Computed values

Compound  Symmetry  System  Functional  Atomic volume [A^3/atom]
SrPdZnAs2  I-4m2  -  DFT (PBEsol)  20.0
tetragonal ordered FrNa$_{0.5}$Li$_{0.5}$Se  P$\bar{4}$m2, no. 115  -  hybrid DFT (HSE06)  32.8
orthorhombic Hg$_5$ZnSe$_5$Te  Pmm2, no. 25  -  GAM  32.5
cubic Co$_2$NiAl  Fm$\bar{3}$m, no. 225  +1.6% [111] uniaxial strain  MEAM (force field)  11.4